Task: estimate the r2SCAN, from the optical spectrum result for Cr3GaN (space group P-4m2) (wavelength: 633, thickness: 10).
Answer: ħω_p (Drude) 2.82 eV